First-principles data

We ran HSE06 on the (11-20) Cd2 Mg1 Se4 Zn1 surface (P3m1) (10.5 Å film) and found that its mean nearest-neighbour (NN) spacing is 2.530 angstrom, its film thickness measured between the outermost atomic centers is 9.050 angstrom and its minimum distance between any two atoms is 2.372 angstrom.
We ran PBEsol on the (010) surface of YScFe2CGe2 (Cm) (9.6 Å film) and found that its mean nearest-neighbour (NN) spacing is 2.097 angstrom, its film thickness measured between the outermost atomic centers is 8.027 angstrom and its minimum distance between any two atoms is 1.725 angstrom.
We ran HSE06 on the (100) zinc metagermanate surface (Pnma) (7.6 Å film) and found that its mean nearest-neighbour (NN) spacing is 1.856 angstrom, its film thickness measured between the outermost atomic centers is 7.130 angstrom and its minimum distance between any two atoms is 1.763 angstrom.
We ran r2SCAN on the (10-10) Co1 Pd1 Sb2 surface (P-3m1) (10.3 Å film) and found that its mean nearest-neighbour (NN) spacing is 2.545 angstrom, its film thickness measured between the outermost atomic centers is 8.918 angstrom and its minimum distance between any two atoms is 2.471 angstrom.